DFT results

Formula; Method; Remark; Result
CdS0.1875Se0.625Te0.1875/CdSe interface, coherently strained to (001)-oriented Hg0.5625Mg0.4375Se; HSE06+SOC; -; "electron barrier from the first layer into the second -0.0698 eV; hole barrier from the first layer into the second 0.185 eV; calculated first layer's gap 1.26 eV; calculated second layer's gap 1.38 eV"
Si0.15625Ge0.84375/Ge0.96875Sn0.03125 interface, coherently strained to (110)-oriented Si0.3125Ge0.6875; HSE06+SOC; -; "electron barrier from the first layer into the second -0.155 eV; hole barrier from the first layer into the second -0.237 eV; calculated first layer's gap 0.865 eV; calculated second layer's gap 0.473 eV"
GaAs0.0625P0.75Sb0.1875/Al0.0625Ga0.9375P interface, coherently strained to (001)-oriented GaP; HSE06+SOC; -; "electron barrier from the first layer into the second 0.106 eV; hole barrier from the first layer into the second 0.714 eV; calculated first layer's gap 1.41 eV; calculated second layer's gap 2.22 eV"
Zn0.1875Cd0.8125Se/Cd0.8125Mg0.1875S0.9375Se0.0625 on InP(001); HSE06+SOC; -; "electron barrier from the first layer into the second 0.234 eV; hole barrier from the first layer into the second 0.692 eV; calculated first layer's gap 1.46 eV; calculated second layer's gap 2.38 eV"
InAs0.375P0.5625Sb0.0625/In0.125Al0.875Sb interface, coherently strained to (001)-oriented In0.125Al0.875Sb; HSE06+SOC; -; "electron barrier from the first layer into the second 1.27 eV; hole barrier from the first layer into the second -0.189 eV; calculated first layer's gap 0.412 eV; calculated second layer's gap 1.49 eV"
AlAs0.125Sb0.875/InAs0.5625Sb0.4375 interface, coherently strained to (001)-oriented GaSb; HSE06+SOC; a layer has next to no gap; "electron barrier from the first layer into the second -1.16 eV; hole barrier from the first layer into the second -0.314 eV; calculated first layer's gap 1.51 eV; calculated second layer's gap 0.0393 eV"
Ge/In0.625Al0.375P on GaAs(110); HSE06+SOC; this method failed a lab check: barrier for electrons; electron barrier from the first layer into the second 0.206 eV
AlAs0.6875P0.3125/GaAs interface, coherently strained to (001)-oriented GaAs; HSE06+SOC; -; "electron barrier from the first layer into the second 0.0624 eV; hole barrier from the first layer into the second -0.688 eV; calculated first layer's gap 1.93 eV; calculated second layer's gap 1.30 eV"
Al0.6875Ga0.3125P0.625Sb0.375/GaAs interface, coherently strained to (001)-oriented GaAs0.75P0.25; HSE06+SOC; -; "electron barrier from the first layer into the second 0.0255 eV; hole barrier from the first layer into the second 0.0925 eV; calculated first layer's gap 1.24 eV; calculated second layer's gap 1.36 eV"
Si/Si0.6875Ge0.1875Sn0.125 on Si0.53125Ge0.46875(001); HSE06+SOC; -; "electron barrier from the first layer into the second 0.319 eV; hole barrier from the first layer into the second -0.398 eV; calculated first layer's gap 0.814 eV; calculated second layer's gap 0.735 eV"
LaInO3/YLuO3 on BaSn0.5Ti0.5O3(001); a dielectric-dependent hybrid+SOC; this method failed a lab check: barrier for electrons; electron barrier from the first layer into the second 1.63 eV
BaZrO3/BaSn0.25Ti0.75O3 interface, coherently strained to (001)-oriented LaInO3; a dielectric-dependent hybrid+SOC; this method failed a lab check: barrier for electrons; electron barrier from the first layer into the second -1.34 eV
In0.625Ga0.375As/In0.75Ga0.25As0.3125P0.6875 interface, coherently strained to (001)-oriented InP; HSE06+SOC; -; "electron barrier from the first layer into the second 0.277 eV; hole barrier from the first layer into the second 0.278 eV; calculated first layer's gap 0.536 eV; calculated second layer's gap 1.09 eV"
Ba0.5Sr0.5TiO3/LaScO3 interface, coherently strained to (001)-oriented LaScO3; a dielectric-dependent hybrid+SOC; this method failed a lab check: barrier for electrons; electron barrier from the first layer into the second 2.59 eV
CaHfO3/Ba0.5Ca0.5Sn0.75Ti0.25O3 interface, coherently strained to (001)-oriented SrTiO3; a dielectric-dependent hybrid+SOC; this method failed a lab check: barrier for electrons; electron barrier from the first layer into the second -1.67 eV
GaAs0.9375Sb0.0625/Ge on GaAs(110); HSE06+SOC; this method failed a lab check: barrier for electrons; electron barrier from the first layer into the second 0.0279 eV